Q: What does r²SCAN+rVV10 give for Mo(NtBu)2(NMe2)2 adsorbed on bare Cu2O(111) (coverage 0.81 per nm², intact)?
A: The shortest bond from adsorbate Mo to surface O is 2.15 Å, the shortest bond from adsorbate N to surface Cu is 1.92 Å, the largest Δr(Mo–N) upon adsorption is 0.271 Å, the largest Δr(C–N) upon adsorption is 0.033 Å and the largest Δr(C–H) upon adsorption is -0.013 Å.

Task: estimate the r²SCAN+rVV10 result for MoOCl4 adsorbed on dried amorphous SiO2, with strained, exposed Si and 1.4 free OH per nm² (coverage 0.69 per nm², intact) (remark: one small patch, and a learned potential made the glass; the surface is metastable, as it has a lower form; at best metastable, as a reacted form is lower in r2SCAN+rVV10).
Answer: shortest bond from adsorbate Mo to surface O 2.25 Å, shortest bond from adsorbate Cl to surface Si 2.24 Å, smallest H-acceptor separation among surface-donated O-H···Cl hydrogen bonds 2.41 Å, largest Δr(Mo–Cl) upon adsorption 0.225 Å and largest Δr(Mo–O) upon adsorption 0.006 Å

Q: What does r²SCAN+rVV10 give for Mo(NMe2)4 adsorbed on bare α-MoO3(010) (adsorbed without dissociation, 0.77/nm²) (remark: electrons probably enter the slab's conduction band, so it's sensitive to the cell and method)?
A: The shortest bond from adsorbate Mo to surface O is 2.03 Å, the largest Δr(Mo–N) upon adsorption is 0.063 Å, the largest Δr(C–N) upon adsorption is -0.010 Å and the largest Δr(C–H) upon adsorption is -0.010 Å.